Calculated properties

| Compound | System | Theory | Distance from the Fe atom to its nearest neighbour, Sb (charge +2) [Å] | Distance from the Fe atom to its nearest neighbour, Sb (charge +1) [Å] |
|---|---|---|---|---|
| indium antimonide (InSb) | Fe interstitial defect (Feᵢ) | HSE06 | 2.77 | 2.69 |